Crystal, Symmetry, Case, lab value, Functional, Remark, Result
trigonal CdSe4Te2Zn5, P31m, -, -, SevenNet-l3i5 (machine-learned potential), -, elastic stiffness constant C44 15.39 GPa; Poisson's ratio (Voigt–Reuss–Hill average) 0.337; aggregate compressional wave velocity V_P 3.757 km/s; polycrystalline shear wave velocity 1.864 km/s; Debye temperature from elastic wave velocities 208.6 K
CdMg3Se4, I-42m, -, -, MACE-MPA-0 (machine-learned potential), -, elastic stiffness constant C44 24.72 GPa; Poisson's ratio (Voigt–Reuss–Hill average) 0.332; aggregate compressional wave velocity V_P 4.281 km/s; polycrystalline shear wave velocity 2.146 km/s; Debye temperature from elastic wave velocities 236.5 K
trigonal Br2ClK3, P-3m1, -, -, MACE-MPA-0+D3(BJ) (machine-learned potential), -, elastic stiffness constant C44 12.69 GPa; Poisson's ratio (Voigt–Reuss–Hill average) 0.278; aggregate compressional wave velocity V_P 3.345 km/s; polycrystalline shear wave velocity 1.854 km/s; Debye temperature from elastic wave velocities 190.0 K
tetragonal AlCoTi2, I4/mmm, -, -, PET-OMat-S (machine-learned potential), -, elastic stiffness constant C44 97.41 GPa; Poisson's ratio (Voigt–Reuss–Hill average) 0.292; aggregate compressional wave velocity V_P 6.384 km/s; polycrystalline shear wave velocity 3.462 km/s; Debye temperature from elastic wave velocities 471.7 K
trigonal GePbSi, P-3m1, -, -, SevenNet-l3i5 (machine-learned potential), -, elastic stiffness constant C44 2.67 GPa; Poisson's ratio (Voigt–Reuss–Hill average) 0.410
MoC, P-6m2, on the lattice of VC, unstrained MoC (hexagonal): Poisson's ratio 0.204; unstrained MoC (phase not stated): Debye temperature 620 K, MACE-MPA-0 (machine-learned potential), -, elastic stiffness constant C44 156.6 GPa; Poisson's ratio (Voigt–Reuss–Hill average) 0.354; aggregate compressional wave velocity V_P 9.239 km/s; polycrystalline shear wave velocity 4.387 km/s; Debye temperature from elastic wave velocities 695.2 K
rhombohedral NiO3Ti, R3c, -, "NiO3Ti (ilmenite, R-3): ordered moment 2.25 μB (for Ni)", DFT (PBEsol), not the ground state, elastic stiffness constant C44 74.09 GPa; maximum site-projected spin moment 1.487 μ_B; Poisson's ratio (Voigt–Reuss–Hill average) 0.335; aggregate compressional wave velocity V_P 7.702 km/s; polycrystalline shear wave velocity 3.838 km/s; Debye temperature from elastic wave velocities 598.8 K
rhombohedral Gd6O12Ta, R-3, -, -, MACE-MPA-0 (machine-learned potential), -, elastic stiffness constant C44 57.00 GPa; Poisson's ratio (Voigt–Reuss–Hill average) 0.317; aggregate compressional wave velocity V_P 5.318 km/s; polycrystalline shear wave velocity 2.754 km/s; Debye temperature from elastic wave velocities 377.9 K
trigonal Mg6S2SeTe3, P3m1, -, -, PET-OMat-S (machine-learned potential), -, elastic stiffness constant C44 10.81 GPa; Poisson's ratio (Voigt–Reuss–Hill average) 0.344; aggregate compressional wave velocity V_P 4.269 km/s; polycrystalline shear wave velocity 2.084 km/s; Debye temperature from elastic wave velocities 226.6 K
rhombohedral lithium hexachloroniobate (LiNbCl6), R-3, -, -, SevenNet-l3i5 (machine-learned potential), -, elastic stiffness constant C44 7.42 GPa; Poisson's ratio (Voigt–Reuss–Hill average) 0.200; aggregate compressional wave velocity V_P 2.778 km/s; polycrystalline shear wave velocity 1.701 km/s; Debye temperature from elastic wave velocities 188.8 K
Mg4Li3Ge, R-3m, -, -, PET-MAD-S 1.6 (machine-learned potential), -, elastic stiffness constant C44 14.81 GPa; Poisson's ratio (Voigt–Reuss–Hill average) 0.355; aggregate compressional wave velocity V_P 4.778 km/s; polycrystalline shear wave velocity 2.267 km/s; Debye temperature from elastic wave velocities 284.2 K
hexagonal ordered ZrIrGa0.5Al0.5, P-6m2, -, -, PET-OMAD-S (machine-learned potential), -, elastic stiffness constant C44 17.26 GPa; Poisson's ratio (Voigt–Reuss–Hill average) 0.415; aggregate compressional wave velocity V_P 4.030 km/s; polycrystalline shear wave velocity 1.533 km/s; Debye temperature from elastic wave velocities 203.0 K
AlW8, I4/mmm, -, -, EAM (force field), -, elastic stiffness constant C44 131.6 GPa; Poisson's ratio (Voigt–Reuss–Hill average) 0.283; aggregate compressional wave velocity V_P 4.957 km/s; polycrystalline shear wave velocity 2.727 km/s; Debye temperature from elastic wave velocities 358.3 K
tetragonal AgBaCuSb2, P4/nmm, -, -, PET-MAD-S 1.6 (machine-learned potential), -, elastic stiffness constant C44 36.50 GPa; Poisson's ratio (Voigt–Reuss–Hill average) 0.293; aggregate compressional wave velocity V_P 3.612 km/s; polycrystalline shear wave velocity 1.953 km/s; Debye temperature from elastic wave velocities 221.7 K
rhombohedral BaCu2Ir, R-3m, -, -, PET-OMat-S (machine-learned potential), -, elastic stiffness constant C44 7.98 GPa; Poisson's ratio (Voigt–Reuss–Hill average) 0.354
tetragonal GeInMn, P4/nmm, -, -, PET-OMat-S (machine-learned potential), -, elastic stiffness constant C44 44.62 GPa; Poisson's ratio (Voigt–Reuss–Hill average) 0.213; aggregate compressional wave velocity V_P 3.863 km/s; polycrystalline shear wave velocity 2.332 km/s; Debye temperature from elastic wave velocities 293.9 K
tetragonal Cu3Ni4Zn, I4/mmm, -, -, MACE-MPA-0 (machine-learned potential), -, elastic stiffness constant C44 116.8 GPa; Poisson's ratio (Voigt–Reuss–Hill average) 0.388; aggregate compressional wave velocity V_P 4.813 km/s; polycrystalline shear wave velocity 2.059 km/s; Debye temperature from elastic wave velocities 306.0 K
rhombohedral AgF6Mn, R-3, -, -, SevenNet-l3i5 (machine-learned potential), -, elastic stiffness constant C44 12.52 GPa; Poisson's ratio (Voigt–Reuss–Hill average) 0.286; aggregate compressional wave velocity V_P 3.040 km/s; polycrystalline shear wave velocity 1.664 km/s; Debye temperature from elastic wave velocities 228.3 K
tetragonal CoPtY2, P4/mmm, -, -, SevenNet-l3i5 (machine-learned potential), -, elastic stiffness constant C44 5.89 GPa; Poisson's ratio (Voigt–Reuss–Hill average) 0.421; aggregate compressional wave velocity V_P 3.582 km/s; polycrystalline shear wave velocity 1.324 km/s; Debye temperature from elastic wave velocities 163.8 K
Zn3InAlSe6, R3, -, -, MACE-MPA-0 (machine-learned potential), -, elastic stiffness constant C44 19.50 GPa; Poisson's ratio (Voigt–Reuss–Hill average) 0.283; aggregate compressional wave velocity V_P 3.860 km/s; polycrystalline shear wave velocity 2.123 km/s; Debye temperature from elastic wave velocities 238.6 K
rhombohedral barium hafnium sulfide (BaHfS3), R-3, -, -, MACE-MPA-0 (machine-learned potential), -, elastic stiffness constant C44 15.92 GPa; Poisson's ratio (Voigt–Reuss–Hill average) 0.327; aggregate compressional wave velocity V_P 3.844 km/s; polycrystalline shear wave velocity 1.950 km/s; Debye temperature from elastic wave velocities 216.0 K
rhombohedral CdHfMg3O6, R3m, -, -, PET-OMat-S (machine-learned potential), -, elastic stiffness constant C44 29.49 GPa; Poisson's ratio (Voigt–Reuss–Hill average) 0.337; aggregate compressional wave velocity V_P 5.772 km/s; polycrystalline shear wave velocity 2.862 km/s; Debye temperature from elastic wave velocities 401.1 K
rhombohedral Mg2O6SnZr, R3, -, -, MACE-MPA-0 (machine-learned potential), -, elastic stiffness constant C44 85.66 GPa; Poisson's ratio (Voigt–Reuss–Hill average) 0.272; aggregate compressional wave velocity V_P 7.336 km/s; polycrystalline shear wave velocity 4.104 km/s; Debye temperature from elastic wave velocities 597.4 K
cubic S3SrV, Pm-3m, in the SrSiS3 lattice, -, DFT (PBEsol), -, elastic stiffness constant C44 35.12 GPa; maximum site-projected spin moment 0.121 μ_B; Poisson's ratio (Voigt–Reuss–Hill average) 0.356